Simulation summary

Sr2RuFeO6 in C2/m, neutral Ru vacancy, 40-atom cell | r2SCAN+rVV10 | calculated energy gap between occupied and unoccupied states 0.000 eV
TiZr2GeO8 in #35, neutral zirconium monovacancy (VZr) (site 2 of 2), supercell of 24 atoms | r2SCAN meta-GGA | calculated energy gap between occupied and unoccupied states 0.861 eV
In2AsSb in P1, Cd substituting for In (site 2 of 4), 1 in 16 | HSE06 hybrid DFT | calculated energy gap between occupied and unoccupied states 0.000 eV
Mo4SSeTe6 in #1, substitutional scandium on the molybdenum site (ScMo) (site 2 of 4), 1/16 substitution | r2SCAN meta-GGA | calculated energy gap between occupied and unoccupied states 0.000 eV
AgAuS4 in #13, neutral silver on the gold site (AgAu), supercell of 24 atoms | DD-r2SCANH | calculated energy gap between occupied and unoccupied states 0.430 eV
chalcopyrite cadmium tin arsenide | rev-vdW-DF2 | calculated energy gap between occupied and unoccupied states 0.000 eV
Hg3SeTe2 in #156, substitutional antimony on the tellurium site (SbTe) (site 3 of 4), 1/16 substitution | DFT (PBEsol) (remark: doubtful: the moment doesn't fit the electron count, so bands are partly filled on this k-mesh) | calculated energy gap between occupied and unoccupied states 0.000 eV
Ga3NAs2 in #20, substitutional lead on the gallium site (PbGa) (next to 2 N), 1/12 substitution | DFT (PBEsol) (remark: doubtful: it relaxed to a cell whose proportions differ from the given one's by over 8%) | calculated energy gap between occupied and unoccupied states 0.000 eV